First-principles data

r²SCAN predicts that a neutral Al vacancy (site 2 of 3) in Hf2CoAl8 (space group P4/mmm) (33-atom cell) has a mean outward displacement of first-shell atoms from the defect site of -0.029 angstrom and a maximum host-atom displacement Δr$_{max}$ of 0.054 angstrom.

r²SCAN predicts that a neutral carbon vacancy (site 6 of 8) in Ta$_5$Zr$_3$C$_8$ (space group #8) (48-atom simulation cell) has a mean outward displacement of first-shell atoms from the defect site of 0.115 angstrom and a maximum host-atom displacement Δr$_{max}$ of 0.157 angstrom.

r²SCAN gives neutral antisite magnesium on the zirconium sublattice (site 2 of 2) in InZr$_4$MgC$_2$ (space group #187) (32-atom simulation cell) a mean outward displacement of first-shell atoms from the defect site of 0.061 angstrom and a maximum host-atom displacement Δr$_{max}$ of 0.061 angstrom.

r²SCAN gives a neutral platinum vacancy in D019 PtCo$_3$ (24-atom simulation cell) a mean outward displacement of first-shell atoms from the defect site of -0.049 angstrom and a maximum host-atom displacement Δr$_{max}$ of 0.058 angstrom.

r²SCAN gives a neutral germanium vacancy in Ga$_3$La$_3$Ge (space group #44) (35-atom simulation cell) a mean outward displacement of first-shell atoms from the defect site of -0.017 angstrom and a maximum host-atom displacement Δr$_{max}$ of 0.136 angstrom.

r²SCAN gives a neutral Mg vacancy in MgAu5Cu4 (space group P4/mmm) (40-atom cell) a mean outward displacement of first-shell atoms from the defect site of -0.067 angstrom and a maximum host-atom displacement Δr$_{max}$ of 0.168 angstrom.

r²SCAN predicts that a neutral Ti vacancy (6-fold site) in Ti10PdSb5 (space group C2) (32-atom cell) has a mean outward displacement of first-shell atoms from the defect site of -0.119 angstrom and a maximum host-atom displacement Δr$_{max}$ of 0.184 angstrom.

r²SCAN predicts that neutral antisite palladium on the niobium sublattice in ZnPdNbTi (space group #99) (32-atom simulation cell) has a mean outward displacement of first-shell atoms from the defect site of -0.026 angstrom and a maximum host-atom displacement Δr$_{max}$ of 0.077 angstrom.

r²SCAN gives a neutral palladium vacancy (site 1 of 3) in CuAu$_2$Pd$_5$ (space group #55) (32-atom simulation cell) a mean outward displacement of first-shell atoms from the defect site of -0.034 angstrom and a maximum host-atom displacement Δr$_{max}$ of 0.073 angstrom.

r²SCAN predicts that a neutral Zr vacancy in ScZrRuAg (space group P4mm) (32-atom cell) has a mean outward displacement of first-shell atoms from the defect site of -0.054 angstrom and a maximum host-atom displacement Δr$_{max}$ of 0.264 angstrom.

r²SCAN gives a neutral lead vacancy (site 1 of 3) in Pb$_4$SeTe$_3$ (space group #47) (32-atom simulation cell) a mean outward displacement of first-shell atoms from the defect site of 0.053 angstrom and a maximum host-atom displacement Δr$_{max}$ of 0.247 angstrom.

r²SCAN predicts that a neutral Pt vacancy (next to 1 Ca, 4 Pt, 3 Sn and 3 Y) in CaYPt4Sn2 (space group P-6m2) (32-atom cell) has a mean outward displacement of first-shell atoms from the defect site of -0.013 angstrom and a maximum host-atom displacement Δr$_{max}$ of 0.102 angstrom.

PBEsol gives a neutral bismuth vacancy (site 4 of 4) in Bi$_4$Ga$_4$CdS (space group #8) (30-atom simulation cell) a mean outward displacement of first-shell atoms from the defect site of -0.245 angstrom and a maximum host-atom displacement Δr$_{max}$ of 0.817 angstrom.

r²SCAN gives neutral antisite selenium on the sulfur sublattice (site 1 of 2) in Ge$_7$S$_2$Se$_2$Te$_3$ (space group #8) (56-atom simulation cell) a mean outward displacement of first-shell atoms from the defect site of 0.063 angstrom and a maximum host-atom displacement Δr$_{max}$ of 0.074 angstrom.

r²SCAN predicts that a neutral V vacancy (site 4 of 7) in V15W (space group Cmmm) (32-atom cell) has a mean outward displacement of first-shell atoms from the defect site of -0.134 angstrom and a maximum host-atom displacement Δr$_{max}$ of 0.180 angstrom.

r²SCAN predicts that a neutral Cd vacancy in CdZnS2 (space group P-4m2) (32-atom cell) has a mean outward displacement of first-shell atoms from the defect site of -0.111 angstrom and a maximum host-atom displacement Δr$_{max}$ of 0.131 angstrom.

r²SCAN+rVV10 gives a neutral sulfur vacancy (site 1 of 2) in Ge$_4$SSe$_3$ (space group #6) (32-atom simulation cell) a mean outward displacement of first-shell atoms from the defect site of -0.337 angstrom and a maximum host-atom displacement Δr$_{max}$ of 0.409 angstrom.

PBEsol predicts that a neutral Ga vacancy (next to 4 Al and 8 Ga) in Ga6AlSn (space group P4/mmm) (32-atom cell) has a mean outward displacement of first-shell atoms from the defect site of -0.102 angstrom.

r²SCAN gives a neutral oxygen vacancy in InZnNO (space group #29) (32-atom simulation cell) a mean outward displacement of first-shell atoms from the defect site of -0.055 angstrom and a maximum host-atom displacement Δr$_{max}$ of 0.307 angstrom.

r²SCAN predicts that a neutral silicon vacancy in Pd$_2$CaGeSi (space group #129) (40-atom simulation cell) has a mean outward displacement of first-shell atoms from the defect site of 0.161 angstrom and a maximum host-atom displacement Δr$_{max}$ of 0.579 angstrom.

r²SCAN gives a neutral aluminum vacancy in AlGa$_3$InN$_5$ (space group #44) (50-atom simulation cell) a mean outward displacement of first-shell atoms from the defect site of 0.324 angstrom and a maximum host-atom displacement Δr$_{max}$ of 0.337 angstrom.

r²SCAN gives a neutral palladium vacancy in PdY$_4$S$_2$ (space group #63) (28-atom simulation cell) a mean outward displacement of first-shell atoms from the defect site of -0.001 angstrom and a maximum host-atom displacement Δr$_{max}$ of 0.126 angstrom.

r²SCAN gives a neutral oxygen vacancy (site 2 of 2) in Ni$_2$CuGeO$_6$ (space group #146) (40-atom simulation cell) (remark: doubtful) a mean outward displacement of first-shell atoms from the defect site of 0.074 angstrom and a maximum host-atom displacement Δr$_{max}$ of 0.225 angstrom.

PBEsol gives a neutral oxygen vacancy (next to 3 Cr and 2 Fe) in xieite (Cr$_2$FeO$_4$) (42-atom simulation cell) a mean outward displacement of first-shell atoms from the defect site of -0.160 angstrom and a maximum host-atom displacement Δr$_{max}$ of 0.317 angstrom.